First-principles data

YCuSnSe₃ (space group Cmcm, No. 63) / r2SCAN / formation energy per atom -1.1 eV per atom
KIr(HF₂)F₄ (space group P1, No. 1) / HSE06 / largest unsigned sphere-projected magnetic moment among iridium sites 0.52 μB
GdCoSi₂ (space group Cmcm, No. 63) / r2SCAN / elastic stiffness C11 197 GPa / elastic stiffness C12 85.3 GPa / elastic stiffness C13 66.1 GPa / elastic stiffness C22 225 GPa / elastic stiffness C23 105 GPa / elastic stiffness C33 231 GPa
C₁₂H₁₃ClN₂O₄ (space group P2₁, No. 4) / r²SCAN+rVV10 shifted to the HSE06 gap / direct optical absorption onset E_onset at 1 μm⁻¹ 4.01 eV / theoretical optical absorption onset relative to E_g 0.15 eV / direct optical absorption onset E_onset at 10 μm⁻¹ 4.09 eV / linear absorption coefficient (direct transitions, 589 nm) 0.00 per μm / ideal PCE at 0.5 μm absorber thickness (direct transitions only) 0.0 %
Y₅Sc₄ (space group P6₃/mcm, No. 193) / r2SCAN / bare Drude plasma energy 1.42 eV / lowest bare plasma energy over all polarisations 1.09 eV / lowest plasmon frequency 12.44 eV / opaque-surface solar absorptance α_sol 44 % / light transmittance τ_v of a 10 nm layer 24 % / width of the photon-energy range with hyperbolic dispersion 0.00 eV
SrNp₂F₁₁ (space group Ibam, No. 72) / r²SCAN+U / local magnetic moment on Np 2.18 μB
Li₃NpSe₄ (space group P2/c, No. 13) / r2SCAN / maximum sphere-projected spin moment 2.62 μB
TiV₁₂Al₃ (space group Pmmm, No. 47) / r2SCAN / net spin moment 0.0 μB per atom